DFT results

[MACE-MPA-0 (machine-learned potential)] trigonal ordered Na0.5Li0.5BaPdH3 [P-3m1]: bulk modulus K = 41 GPa
[GGA-PBEsol] monoclinic Cs2Se3Si [C2/m]: bulk modulus K = 14 GPa
[Stillinger-Weber (force field)] Cd8S4Te3Se [P3m1]: bulk modulus K = 51 GPa
[PET-MAD-S 1.6 (machine-learned potential)] orthorhombic CHfN2Zr2 [Immm]: bulk modulus K = 205 GPa
[GFN1-xTB (tight binding)] trigonal Ge6SiSn5 [P31m]: bulk modulus K = 68 GPa
[PET-MAD-S 1.6 (machine-learned potential)] orthorhombic AgH2LiPd [Cmcm]: bulk modulus K = 64 GPa
[MACE-MPA-0 (machine-learned potential)] rhombohedral Ag3Al4 [R3m]: bulk modulus K = 80 GPa
[PET-OMat-S (machine-learned potential)] Ga2B2SbP3 [Fmm2]: bulk modulus K = 95 GPa
[MACE-MPA-0 (machine-learned potential)] HfTiSi8C10 [Cm]: bulk modulus K = 189 GPa
[GGA-PBEsol] orthorhombic ordered W0.5Mo0.5Ge0.5Si1.5 [Amm2]: bulk modulus K = 216 GPa
[Stillinger-Weber (force field)] trigonal ordered Cd0.25Hg0.25Zn0.5S [P3m1]: bulk modulus K = 83 GPa
[PET-OMAD-S (machine-learned potential)] orthorhombic Ge3Pd2Pt4 [Amm2]: bulk modulus K = 191 GPa
[GGA-PBEsol] monoclinic ordered Ga0.4Al0.6P0.4As0.6 [Cm]: bulk modulus K = 77 GPa
[PET-OMAD-S (machine-learned potential)] rhombohedral AsIMg2 [R3m]: bulk modulus K = 24 GPa
[PET-MAD-S 1.6 (machine-learned potential)] In2Ga3As2N3 [C2]: bulk modulus K = 107 GPa
[PET-OMat-S (machine-learned potential)] rhombohedral Hf3N8Si3 [R3]: bulk modulus K = 161 GPa
[PET-OMat-S (machine-learned potential)] Bi2FeRuO6 [R3]: bulk modulus K = 104 GPa
[r²SCAN] orthorhombic C3Si [Imm2]: bulk modulus K = 288 GPa
[PET-OMAD-S (machine-learned potential)] hexagonal C2NNb3 [P6322]: bulk modulus K = 292 GPa
[GGA-PBE] tetragonal CuOsZr2 [P4/mmm]: bulk modulus K = 154 GPa
[GGA-PBE] hexagonal N2NbTi [P-6m2]: bulk modulus K = 292 GPa
[LDA] CuAu-type In0.5Ga0.5P: bulk modulus K = 79 GPa
[PET-MAD-S 1.6 (machine-learned potential)] orthorhombic GaIn2La3Pt3 [Amm2]: bulk modulus K = 83 GPa
[MACE-MPA-0 (machine-learned potential)] trigonal CNbTa [P3m1]: bulk modulus K = 259 GPa